Simulation summary

| Crystal | Symmetry | Method | Bulk modulus [GPa] |
|---|---|---|---|
| Cu5Pt3 | P-6m2, no. 187 | SevenNet-0 (machine-learned potential) | 165 |
| MgGeAs2 | I-42d, no. 122 | vdW-DF | 44 |